{"compound": "PtCaSr2Ba", "space_group": "P4/mmm, No. 123", "method": "MACE-MPA-0 (machine-learned potential)", "formation energy [eV/atom]": -0.41}
{"compound": "K2GeAs2", "space_group": "Ibam", "method": "rev-vdW-DF2", "remark": "doubtful: it includes the strain energy of another functional's geometry", "formation energy [eV/atom]": -0.40}
{"compound": "ordered HgS0.625Te0.375", "space_group": "P3m1, No. 156", "method": "PET-MAD-S 1.6 (machine-learned potential)", "formation energy [eV/atom]": -0.19}
{"compound": "GaIrRuHf", "space_group": "F-43m, No. 216", "method": "HSE06 hybrid DFT", "remark": "doubtful: it includes the strain energy of another functional's geometry", "formation energy [eV/atom]": -1.05}
{"compound": "La3Te2S", "space_group": "P-3m1, No. 164", "method": "DFT (PBEsol)", "formation energy [eV/atom]": -1.80}
{"compound": "LuFrS2", "space_group": "P63/mmc, No. 194", "method": "PET-MAD-S 1.6+D3(BJ) (machine-learned potential)", "formation energy [eV/atom]": -2.07}
{"compound": "GaMoTa2", "space_group": "P4/mmm, No. 123", "method": "SG4", "formation energy [eV/atom]": -0.19}
{"compound": "AlZnCa", "space_group": "C2/m, No. 12", "method": "r2SCAN meta-GGA", "formation energy [eV/atom]": -0.34}
{"compound": "GeSbTe3", "space_group": "R-3, No. 148", "method": "rMS-RPBEl", "remark": "doubtful: it includes the strain energy of another functional's geometry", "formation energy [eV/atom]": -0.08}
{"compound": "AlZn2AgSe4", "space_group": "I-42m, No. 121", "method": "DFT-LDA", "formation energy [eV/atom]": -0.56}
{"compound": "ordered Mg0.125Hg0.875S0.125Se0.875", "space_group": "P3m1, No. 156", "method": "r2SCAN+SOC", "formation energy [eV/atom]": -0.42}
{"compound": "GaAg3Ca", "space_group": "I4mm, No. 107", "method": "r2SCAN-L", "formation energy [eV/atom]": -0.19}
{"compound": "W4Al", "space_group": "I4/m, No. 87", "method": "RPA@r2SCAN", "formation energy [eV/atom]": 0.02}
{"compound": "InHg2KSe4", "space_group": "I222, No. 23", "method": "PBEsol+D3", "formation energy [eV/atom]": -0.58}
{"compound": "AlSi5Mo2Ru4", "space_group": "I4/mmm", "method": "DFT (PBEsol)", "formation energy [eV/atom]": -0.56}
{"compound": "Ir2Mn", "space_group": "Cmmm, No. 65", "method": "DFT (PBEsol)", "formation energy [eV/atom]": -0.14}